Calculations on Rb2BaFeO4 (I-4) with DFT-HSE06 yield a calculated minimum direct energy gap of 3.00 eV.

With DFT-r2SCAN, we obtain for Ti2NbGe2 (P4/mbm) a ΔEf of -0.7 eV atom⁻¹.

Calculations on CaYMgAl (P4mm) with DFT-r2SCAN yield an absolute value of the nuclear quadrupole coupling constant of aluminum of 3.58 MHz and a max. NQR freq. (Al) of 1.07 MHz.

Calculations on Sr2PdAg3Sn4 (P-4m2) with DFT-r2SCAN yield a resistivity–mean free path product along the worst axis of 29.8 ×10⁻¹⁶ Ω m².

Calculations on CrMn2 (P-3m1) with DFT-r2SCAN yield a resistivity–mean free path product along the worst axis of 13.4 ×10⁻¹⁶ Ω m².

Calculations on RbYbS2 (R-3m) with r2SCAN+rVV10 yield an unscreened Drude plasma frequency ħω_p of 0.66 eV, an energy of the lowest-lying plasmon of 11.91 eV, a solar energy absorption of an opaque layer of 84 %, a T_vis of a 10 nm film of 91 % and an average interband contribution to Im(ε) in the 800–2500 nm range of 2.2.

With DFT-r2SCAN, we obtain for Ce2UN3 (Immm) an absolute value of the spin moment μS at the Ce site (SOC included) of 0.54 μB and an absolute value of the spin moment μS at the U site (SOC included) of 0.99 μB.

Calculations on Sc2Ru3Al (Cmmm) with DFT-r2SCAN yield an EFG tensor eigenvalue Vzz for Sc of -0.51 ×10²¹ V/m², a Sc quadrupolar asymmetry parameter ηQ of 0.30, an absolute value of the nuclear quadrupole coupling constant of scandium of 2.72 MHz, a max. NQR freq. (Sc) of 0.579 MHz, an EFG tensor eigenvalue Vzz for Al of 0.64 ×10²¹ V/m² and an Al quadrupolar asymmetry parameter ηQ of 0.17.